r2SCAN+rVV10 predicts that Fe$_{3}$(HPO$_{4}$)$_{2}$(OH)$_{5}$·H$_{2}$O (#1) has a density of 2.99 g cm⁻³, an energy relative to competing phases of 41 meV/atom and an E$_{coh}$ of 4.52 eV/atom. r2SCAN predicts that Ba5Fe11O20(BO3) (R3) has a density of 4.79 g cm⁻³, an energy relative to competing phases of 21 meV/atom and an E$_{coh}$ of 5.48 eV/atom. r2SCAN gives Pt$_{2}$ThLu (#59) a density of 14.54 g cm⁻³, an energy relative to competing phases of 7 meV/atom, an E$_{coh}$ of 6.76 eV/atom and an electronic density of states at the Fermi level N(E$_{F}$) of 0.60 per eV per atom. r2SCAN+U gives FeY$_{2}$K$_{2}$O$_{5}$ (#1) a density of 4.25 g cm⁻³ and an energy relative to competing phases of 51 meV/atom. r2SCAN+rVV10 gives MgCa$_{2}$Br$_{6}$ (#162) a density of 3.54 g cm⁻³, an energy relative to competing phases of 13 meV/atom and an E$_{coh}$ of 3.76 eV/atom. r2SCAN+D4 predicts that PBr4Cl (P-43m) has a density of 3.14 g cm⁻³ and an energy relative to competing phases of 17 meV/atom. PBEsol gives MgCd2Bi2 (C2/c) a density of 8.11 g cm⁻³ and an electronic density of states at the Fermi level N(E$_{F}$) of 0.24 per eV per atom. r2SCAN+U predicts that GeVO$_{3}$ (#161) has a density of 5.65 g cm⁻³ and an electronic density of states at the Fermi level N(E$_{F}$) of 0.248 per eV per atom. r2SCAN+rVV10 gives Fe$_{2}$Cs$_{4}$S$_{5}$ (#2) a density of 3.67 g cm⁻³, an energy relative to competing phases of 24 meV/atom and an E$_{coh}$ of 3.74 eV/atom. PBE predicts that BaLiSb (#194) has a density of 4.58 g cm⁻³ and an E$_{coh}$ of 3.03 eV/atom. PBE gives Ni$_{4}$Ti$_{3}$Sb$_{4}$ (#215) a density of 6.97 g cm⁻³, an energy relative to competing phases of -86 meV/atom and an E$_{coh}$ of 4.69 eV/atom. r2SCAN predicts that Pd6As2Se11 (P1) has a density of 5.62 g cm⁻³ and an E$_{coh}$ of 3.35 eV/atom. r2SCAN+rVV10 predicts that WK$_{4}$O$_{4}$Te (#8) has a density of 2.94 g cm⁻³, an energy relative to competing phases of 99 meV/atom and an E$_{coh}$ of 4.53 eV/atom. r2SCAN predicts that Co$_{4}$Na$_{7}$O$_{12}$ (#5) has a density of 4.23 g cm⁻³, an energy relative to competing phases of 55 meV/atom, an E$_{coh}$ of 4.01 eV/atom and an electronic density of states at the Fermi level N(E$_{F}$) of 0.11 per eV per atom. r2SCAN+rVV10 predicts that thallium metavanadate (TlVO$_{3}$) (#57) has a density of 6.25 g cm⁻³, an energy relative to competing phases of 5 meV/atom and an E$_{coh}$ of 5.28 eV/atom. Experimentally, it has a density of 6.09 g/cm³ (290 K). PBEsol gives actinium iodide (AcI$_{3}$) (#176) a density of 6.22 g cm⁻³.